Simulation summary

At the PBEsol level, the yttrium oxide Y2O3 in Pbcn, orthorhombic (at 5 GPa) shows a static dielectric constant of 18. Measurements on Y2O3 (Ia-3) at ambient pressure find a static permittivity of 15 (approximate value). According to PBEsol, Ga2 Na2 O2 S1 Se1 in Pm, monoclinic (ε_biax = -1% in the (001) plane) has a static dielectric constant of 7. According to r2SCAN, the calcium hafnium oxide Ca2Hf3O8 in C2/m, monoclinic (shear strain of +1.5% between the [100] and [010] directions) has a static dielectric constant of 15. At the r2SCAN level, Ca4 F4 S1 Te1 in C2/m, monoclinic (fixed Ca4SeSF4 cell) shows a static dielectric constant of 9.